Calculated properties

Formula  Space group  Functional  Result
orthorhombic Ti2N2ICl  Pmm2  HSE  calculated E_g^dir 0.36 eV
orthorhombic CrNiO4  Cmcm  HSE  calculated E_g^dir 3.42 eV; ρ_calc 4.13 g/cc
monoclinic RbCs2P7  Cm  HSE  calculated E_g^dir 2.96 eV
monoclinic LaNa3Br6  C2  HSE  calculated E_g^dir 5.48 eV
monoclinic TiNiNaO4  P21/m  r²SCAN  calculated E_g^dir 0.54 eV
orthorhombic CuLuSrTe3  Cmcm  GGA-PBE  calculated E_g^dir 0.90 eV
tetragonal BiAgCs2I6  I4/m  HSE  calculated E_g^dir 2.61 eV
triclinic Ba2SeBr3  P-1  HSE  calculated E_g^dir 3.24 eV
monoclinic LuNa3Cl6  P21/c  HSE  calculated E_g^dir 6.59 eV; ρ_calc 3.00 g/cc; energy relative to competing phases 10 meV atom⁻¹
triclinic U3NiO10  P-1  r2SCAN+U  calculated E_g^dir 1.89 eV
Pd(OH)2  P-3m1  HSE  calculated E_g^dir 3.02 eV
BaSrI3  P3m1  HSE  calculated E_g^dir 0.94 eV
orthorhombic ScAuF6  Cmcm  r2SCAN+rVV10  calculated E_g^dir 2.77 eV
Cs2PbF6  P63mc  HSE  calculated E_g^dir 5.80 eV
monoclinic Li2SiO3  Cc  HSE  calculated E_g^dir 7.27 eV
monoclinic Al2LiKS4  P21  HSE  calculated E_g^dir 4.76 eV